Formula, Case, Functional, Remark, Ti 2p3/2 binding energy shift relative to the substrate peak [eV]
bare anatase TiO2(101), "surface Ti atom (bonded to 5 O, and to Cl of the adsorbate; 0.8 Å below the adsorbate-free surface's top heavy atom) beside intact adsorbed Si2Cl6, coverage 0.86 per nm²", HSE06 ΔSCF on r2SCAN+rVV10 geometries, "its lab check passed, but had no case like this; at best metastable, as a reacted form is lower; less sure for a transition metal in a compound", -0.18
clean TiN(100) slab, "surface Ti atom (bonded to 5 N, and to Cl and Ti of the adsorbate; level with the adsorbate-free surface's top heavy atom) beside the adsorbed product of the step TiCl4 → TiCl3* + Cl*, surface coverage 0.86 nm⁻²", PBEsol ΔSCF on r2SCAN+rVV10 geometries, "its lab check passed, but had no case like this; not fully relaxed in its magnetic state; the product may have lower forms", -0.08